Computed values

We ran DFT (r2SCAN) on interfacial La_Ni in NiSi(001)/Si(001) (1.12×10¹⁴/cm²) (remark: another sort of site lies lower; an idealized interface; this method failed its lab check) and found that its Φ_Bn is 0.45 eV and its valence-band Schottky barrier is 0.33 eV.
We ran r2SCAN+rVV10 on Pd(001) on YOF(0001) (rhombohedral oxyfluoride structure) and found that its interface distance d_int is 2.29 Å.